Calculated properties

NbAs (I41md), free-standing 2.95 nm thick (001) film, 20 atomic layers, unlike faces with the top one Nb-terminated, with 8.3 N atoms/nm² adsorbed in an ordered layer on the top face, 300 K, current along the less conductive in-plane <100> axis, by projection on atomic spheres by r²SCAN => surface-state fraction G_SS/G of the ballistic conductance (states over 75% localised within 5 Å of the surface) 40 %